DFT results

1. monoclinic Mo3W2Nb2 (C2/m), (100) face, 14.9 Å thick film: vdW-DF-cx (remark: doubtful: it includes the strain energy of another functional's geometry) E_surf 3.63 J/m^2
2. orthorhombic La2GeS5 (Pbam), (100) face, 11.6 Å thick film: DFT (PBEsol) E_surf 0.57 J/m^2